First-principles data

Formula	Symmetry	Functional	Result
BaAg	Pnma, #62	r²SCAN	elastic constant C$_{11}$ 37.0 GPa; elastic constant C$_{12}$ 19.3 GPa; elastic constant C$_{13}$ 15.4 GPa; elastic constant C$_{22}$ 41.5 GPa; elastic constant C$_{23}$ 17.3 GPa; elastic constant C$_{33}$ 31.7 GPa
YZnSi	P6$_{3}$/mmc, #194	r²SCAN	volume 20 Å³/atom
monoclinic MnH2P3O10·2H2O	P2/c	r²SCAN+U+rVV10	maximum sphere-projected spin moment 3.35 μB; average spin splitting in the highest 1 eV of occupied states 0.006 eV; average spin splitting in the lowest 1 eV of unoccupied states 0.00 eV; energy difference E$_{non}$-AM − E$_{AM}$ between the most stable non-altermagnetic and altermagnetic orders 0.0 meV per magnetic atom
TiMoRh$_{6}$	P4/mmm, #123	r²SCAN	titanium 3d occupation number per atom 2.7; mean energy of the filled titanium 3d states measured from the Fermi level -2.59 eV; molybdenum 4d occupation number per atom 5.0; mean energy of the filled molybdenum 4d states measured from the Fermi level -3.39 eV; rhodium 4d occupation number per atom 8.2; mean energy of the filled rhodium 4d states measured from the Fermi level -3.13 eV